r²SCAN gives the (001) surface of Ge2Si (P2/m) (9.7 Å film, hydrogen-capped) a surface energy γ relative to the bulk crystal and gas-phase H2 of 0.280 J m-2.

HSE06 gives the SnGe(001) surface (#51) (H-passivated thin film, t = 18.5 Å) (remark: doubtful: it includes the strain energy of another functional's geometry) a surface energy γ relative to the bulk crystal and gas-phase H2 of 0.812 J m-2.

r²SCAN gives the SiGe(010) surface (#8) (H-passivated thin film, t = 7.9 Å) a surface energy γ relative to the bulk crystal and gas-phase H2 of 0.232 J m-2.

optPBE-vdW predicts that the SnGeSi4(100) surface (#119) (H-passivated thin film, t = 8.0 Å) (remark: doubtful: it includes the strain energy of another functional's geometry) has a surface energy γ relative to the bulk crystal and gas-phase H2 of 0.285 J m-2.

LDA gives the SiSn(100) surface (#53) (H-passivated thin film, t = 8.3 Å) (remark: doubtful: it includes the strain energy of another functional's geometry) a surface energy γ relative to the bulk crystal and gas-phase H2 of 0.034 J m-2.

r2SCAN+SOC gives the SnGe4C(100) surface (#119) (H-passivated thin film, t = 5.7 Å) (remark: doubtful: it includes the strain energy of another functional's geometry) a surface energy γ relative to the bulk crystal and gas-phase H2 of -0.147 J m-2.

r²SCAN gives the Si(010) surface (#11) (H-passivated thin film, t = 11.5 Å) a surface energy γ relative to the bulk crystal and gas-phase H2 of 0.098 J m-2.

r²SCAN gives the (110) surface of Ge3Si (I-42d) (7.9 Å film, hydrogen-capped) a surface energy γ relative to the bulk crystal and gas-phase H2 of 0.291 J m-2.

HSE06 predicts that the SnSiGe2(110) surface (#44) (H-passivated thin film, t = 11.8 Å) (remark: doubtful: it includes the strain energy of another functional's geometry) has a surface energy γ relative to the bulk crystal and gas-phase H2 of 0.264 J m-2.

SevenNet-l3i5 (machine-learned potential) gives the SnGe4(100) surface (#88) (H-passivated thin film, t = 9.2 Å) a surface energy γ relative to the bulk crystal and gas-phase H2 of 0.526 J m-2.

MACE-MPA-0 (machine-learned potential) gives the Ge4Si(001) surface (#141) (H-passivated thin film, t = 14.0 Å) a surface energy γ relative to the bulk crystal and gas-phase H2 of 0.559 J m-2.

r2SCAN+rVV10 predicts that the SnGe2(100) surface (#12) (H-passivated thin film, t = 9.0 Å) (remark: doubtful: it includes the strain energy of another functional's geometry) has a surface energy γ relative to the bulk crystal and gas-phase H2 of 0.831 J m-2.